cubic Ni (Fm-3m), large 1-ML-high island on the (111)-oriented surface, non-reconstructed, 0 K Wulff construction using close-packed step edges of type A ((100)-like microfacet) and type B ((111)-like microfacet) plus the open edge running along [11-2] / LDA on rescaled PBEsol geometries (remark: the same calculation in r2SCAN+rVV10 missed its lab check) / ratio of the island's greatest width to its least 1.15 / share of the island's perimeter (taken by the A step) 45 % / share of the island's perimeter (taken by the B step) 53 % / share of the island's perimeter (taken by the open step along [11-2]) 2 %
monoclinic HfO₂ (P2₁/c), pair made of lanthanum on the hafnium site and silicon on the hafnium site (La_Hf–Si_Hf), charge 0, spin 1/2, about C1 symmetry, nucleus: O with 1 O at 2.10 Å and 3 Hf at 2.11 to 2.17 Å, with the most spin / HSE06 (remark: a lower, rearranged state exists) / principal ¹⁷O hyperfine value (smallest in size) 12.3 MHz / principal ¹⁷O hyperfine value (middle in size) 12.9 MHz / principal ¹⁷O hyperfine value (largest in size) -253 MHz / core-polarization part of the isotropic ¹⁷O hyperfine coupling 75.8 MHz